First-principles data

Calculations on Ho1 Se2 Tl1 (#166) with r2SCAN+SOC yield an average DOS within approximately ±0.2 eV of the Fermi level of 0.625 states/eV per atom, a largest local magnetic moment (spin contribution) of 3.741 μB and a largest single-atom μ_orb (magnitude) of 1.001 μB. With HSE06+D3(BJ), we obtain for 2H-TaSe2 (P63/mmc) (+2.4% uniaxial strain along [1-100], other dimensions held) an average DOS within approximately ±0.2 eV of the Fermi level of 0.645 states/eV per atom, a strain energy E_s of 6.515 meV/atom and a uniaxial stress σ (positive in tension) of 4.185 GPa. Calculations on Ru7 Ti2 (#69) (constrained to the Ti2Co7 lattice) with BEEF-vdW yield an average DOS within approximately ±0.2 eV of the Fermi level of 1.027 states/eV per atom. Calculations on Ru3 V1 (#194) (under +3.6% shear between [0001] and [11-20]) with MS1 yield an average DOS within approximately ±0.2 eV of the Fermi level of 1.334 states/eV per atom. With PBEsol, we obtain for Al1 C1 Hf3 (#63) an average DOS within approximately ±0.2 eV of the Fermi level of 0.579 states/eV per atom. Calculations on C4 Hf2 Sc1 V1 (#10) (-4.5% biaxial strain in (010), no Poisson relaxation) with mBEEF yield an average DOS within approximately ±0.2 eV of the Fermi level of 0.164 states/eV per atom. With r2SCAN, we obtain for Au1 Cu3 (#139) (uniaxial strain ε = +4.5% along [001]) an average DOS within approximately ±0.2 eV of the Fermi level of 0.267 states/eV per atom, an average Fermi velocity of 11.00 10⁵ m/s, a strain energy E_s of 6.420 meV/atom and a uniaxial stress σ (positive in tension) of 3.864 GPa. With PBEsol, we obtain for Nb4Ga3Al (Pmm2) an average DOS within approximately ±0.2 eV of the Fermi level of 0.275 states/eV per atom, an isotropic shear modulus μ (Hill approximation) of 80.51 GPa, a VRH Young's modulus of 208.0 GPa, a Poisson's ratio (Hill) of 0.292, a polycrystalline longitudinal sound velocity of 5.937 km s⁻¹ and a transverse wave speed c_T in a polycrystalline solid of 3.220 km s⁻¹. Calculations on C1 Cu1 N2 (#166) (uniaxial strain ε = -3% along [0001]) with TM yield an average DOS within approximately ±0.2 eV of the Fermi level of 0.472 states/eV per atom, an average Fermi velocity of 4.001 10⁵ m/s, a strain energy E_s of 7.849 meV/atom and a uniaxial stress σ (positive in tension) of -8.119 GPa. Calculations on Ta3B4 (Immm) with r2SCAN yield an average DOS within approximately ±0.2 eV of the Fermi level of 0.250 states/eV per atom. With PBEsol, we obtain for Fe2 Ta4 Ti1 V1 (#123) an average DOS within approximately ±0.2 eV of the Fermi level of 0.738 states/eV per atom. With HSE06, we obtain for Ba2 Cu1 Pt1 Sb2 (#187) an average DOS within approximately ±0.2 eV of the Fermi level of 0.268 states/eV per atom.